We ran r2SCAN+rVV10 on the reaction 1/2 H2(g) → H(surface) on H/GaN(10-10) with 12.2 H atoms nm⁻² adsorbed on the originally clean surface (0.99 nm² cell) (remark: not checked against measurements) and found that its mean energy change of the reaction on going from zero to this coverage is -0.95 eV and its coverage-averaged reaction energy, 8.1 nm⁻² → this coverage is -0.89 eV.